Calculated properties

| Compound | Symmetry | Case | Method | Remark | Result |
|---|---|---|---|---|---|
| AgGaSe2O8 | C2/m | - | MACE-MPA-0 (machine-learned potential) | - | shear modulus (VRH average) 15.02 GPa; VRH-averaged elastic modulus E 40.18 GPa; Poisson's ratio νH in the Hill approximation 0.338; longitudinal sound speed in the polycrystalline material 3.797 km/s; vt (polycrystal) 1.879 km/s; Debye temperature (elastic) 254.2 K |
| In3Al4P6As | R3m | - | PET-OMat-S (machine-learned potential) | - | shear modulus (VRH average) 37.45 GPa; VRH-averaged elastic modulus E 95.15 GPa; C11 124.8 GPa; C12 44.49 GPa; C13 36.23 GPa; C33 138.4 GPa |
| KSrMg4 | F-43m | - | PET-OMAD-S (machine-learned potential) | - | shear modulus (VRH average) 15.06 GPa; VRH-averaged elastic modulus E 36.50 GPa; C11 39.57 GPa; C12 11.82 GPa; C44 15.92 GPa; Poisson's ratio νH in the Hill approximation 0.211 |
| Mo2Sn3Pb | Fmm2 | - | PET-OMat-S (machine-learned potential) | - | shear modulus (VRH average) 66.46 GPa; VRH-averaged elastic modulus E 164.3 GPa; maximum zone-centre phonon frequency ω_max of the modelled cell 211.2 cm-1; mixing enthalpy with respect to I4/mcm MoSn2 and I4/mcm MoPb2 10.89 meV per atom; Poisson's ratio νH in the Hill approximation 0.236; longitudinal sound speed in the polycrystalline material 4.463 km/s |
| Zn2SnSiAs4 | I-42m | - | DFT-LDA | - | shear modulus (VRH average) 39.81 GPa; VRH-averaged elastic modulus E 100.9 GPa; C11 108.1 GPa; C12 53.29 GPa; C13 54.19 GPa; C33 109.8 GPa |
| Mg4ZnCdO6 | C2/m | - | SevenNet-0+D3(BJ) (machine-learned potential) | - | shear modulus (VRH average) 72.66 GPa; VRH-averaged elastic modulus E 187.8 GPa; maximum zone-centre phonon frequency ω_max of the modelled cell 618.5 cm-1; mixing enthalpy with respect to P-3m1 Mg2CdO3 and P-3m1 Mg2ZnO3 16.09 meV per atom; Poisson's ratio νH in the Hill approximation 0.292; longitudinal sound speed in the polycrystalline material 6.991 km/s |
| RbMgAgTe2 | I-4m2 | - | PET-OMat-S (machine-learned potential) | - | shear modulus (VRH average) 8.11 GPa; VRH-averaged elastic modulus E 21.31 GPa; C11 45.77 GPa; C12 6.96 GPa; C13 10.20 GPa; C33 28.13 GPa |
| Nb3WO6 | R3 | - | PET-MAD-S 1.6 (machine-learned potential) | doubtful: the cell is unstable against strain in DFT | shear modulus (VRH average) 88.16 GPa; VRH-averaged elastic modulus E 234.2 GPa; C11 288.6 GPa; C12 178.5 GPa; C13 181.5 GPa; C33 415.1 GPa |
| PbCdSeTe | R3m | - | DFT (PBEsol) | - | shear modulus (VRH average) 21.78 GPa; VRH-averaged elastic modulus E 57.81 GPa; C11 83.83 GPa; C12 40.49 GPa; C13 44.12 GPa; C33 75.91 GPa |
| SrZrPt2 | P4/mmm | - | PET-OMat-S (machine-learned potential) | - | shear modulus (VRH average) 33.07 GPa; VRH-averaged elastic modulus E 87.77 GPa; C11 136.0 GPa; C12 80.26 GPa; C13 48.12 GPa; C33 139.6 GPa |
| Ta2W2O11 | R-3m | - | rVV10 | - | shear modulus (VRH average) 25.55 GPa; VRH-averaged elastic modulus E 66.32 GPa; C11 151.8 GPa; C12 76.96 GPa; C13 32.17 GPa |
| Sr2PtSe | P4/mmm | - | DFT (PBEsol) | - | shear modulus (VRH average) 24.96 GPa; VRH-averaged elastic modulus E 63.62 GPa; C11 77.87 GPa; C12 47.39 GPa; C13 16.02 GPa |
| ZrRuTe | F-43m | - | PET-MAD-S 1.6 (machine-learned potential) | - | shear modulus (VRH average) 51.18 GPa; VRH-averaged elastic modulus E 137.0 GPa; C11 225.2 GPa; C12 99.72 GPa; C44 44.65 GPa; Poisson's ratio νH in the Hill approximation 0.339 |
| Sc2Ti4O11 | C2/m | - | MACE-MPA-0 (machine-learned potential) | - | shear modulus (VRH average) 52.37 GPa; VRH-averaged elastic modulus E 139.9 GPa; Poisson's ratio νH in the Hill approximation 0.336; longitudinal sound speed in the polycrystalline material 7.593 km/s; vt (polycrystal) 3.775 km/s; Debye temperature (elastic) 548.5 K |
| CaTl2O2 | R-3m | - | PET-OMAD-S+D3(BJ) (machine-learned potential) | - | shear modulus (VRH average) 26.95 GPa; VRH-averaged elastic modulus E 69.73 GPa; C11 119.6 GPa; C12 43.01 GPa; C13 31.46 GPa; C33 73.96 GPa |
| CuIn3P2S2 | P-4m2 | - | DFT-LDA | - | shear modulus (VRH average) 29.30 GPa; VRH-averaged elastic modulus E 77.62 GPa; C11 125.4 GPa; C12 37.27 GPa; C13 61.13 GPa; C33 94.72 GPa |
| ordered ZnS0.6Te0.2Se0.2 | P1 | - | MACE-MPA-0 (machine-learned potential) | - | shear modulus (VRH average) 27.99 GPa; VRH-averaged elastic modulus E 72.51 GPa; maximum zone-centre phonon frequency ω_max of the modelled cell 284.8 cm-1; mixing enthalpy with respect to C2 Zn5S3Se2 and C2 Zn5S3Te2 6.509 meV per atom; Poisson's ratio νH in the Hill approximation 0.295; longitudinal sound speed in the polycrystalline material 4.559 km/s |
| marcasite-type iron diselenide | - | pressure: 8 GPa | DFT (PBEsol) | - | shear modulus (VRH average) 115.0 GPa; VRH-averaged elastic modulus E 283.4 GPa; Poisson's ratio νH in the Hill approximation 0.232; longitudinal sound speed in the polycrystalline material 6.492 km/s; vt (polycrystal) 3.833 km/s |
| CaZn3O4 | P-43m | - | rigid-ion Morse (force field) | - | shear modulus (VRH average) 19.75 GPa; VRH-averaged elastic modulus E 56.26 GPa; C11 139.6 GPa; C12 116.5 GPa; C44 28.22 GPa; Poisson's ratio νH in the Hill approximation 0.424 |
| LiSrAs | P-6m2 | - | SevenNet-l3i5 (machine-learned potential) | - | shear modulus (VRH average) 24.00 GPa; VRH-averaged elastic modulus E 60.34 GPa; C11 84.88 GPa; C12 32.26 GPa; C13 14.67 GPa; C33 81.97 GPa |
| ordered AlAs0.4Sb0.6 | I-4m2 | - | PET-OMAD-S+D3(BJ) (machine-learned potential) | - | shear modulus (VRH average) 30.89 GPa; VRH-averaged elastic modulus E 79.24 GPa; C11 107.2 GPa; C12 27.60 GPa; C13 47.43 GPa; C33 87.72 GPa |
| CaCdF2Cl2 | P2/m | - | rVV10 | - | shear modulus (VRH average) 12.12 GPa; VRH-averaged elastic modulus E 31.83 GPa; maximum zone-centre phonon frequency ω_max of the modelled cell 361.0 cm-1; mixing enthalpy with respect to R-3m CdFCl and R-3m CaFCl -6.263 meV per atom; Poisson's ratio νH in the Hill approximation 0.313 |
| MgBeZn4Se6 | P3m1 | - | PET-OMat-S (machine-learned potential) | - | shear modulus (VRH average) 26.12 GPa; VRH-averaged elastic modulus E 67.65 GPa; C11 93.43 GPa; C12 36.79 GPa; C13 31.53 GPa; C33 109.1 GPa |
| In4BPSb4 | R3m | - | DFT (PBEsol) | - | shear modulus (VRH average) 22.30 GPa; VRH-averaged elastic modulus E 58.37 GPa; C11 76.78 GPa; C12 36.13 GPa; C13 32.29 GPa; C33 106.9 GPa |